| formula | symmetry | case | theory | remark | work function [eV] |
|---|---|---|---|---|---|
| Zr3MgN4(100) surface | I4/mmm | 9.0 Å film | DFT-r2SCAN | doubtful | 2.13 |
| SnNi2Sb(010) surface | Pbcm | 10.2 Å film | DFT-PBEsol | - | 4.50 |
| NiPt2Co(11-20) surface | R-3m | 5.3 Å film | DFT-r2SCAN | - | 4.84 |
| Sn2Sc6O(0001) surface | P-3m1 | 20.4 Å film | DFT (LDA) | - | 3.47 |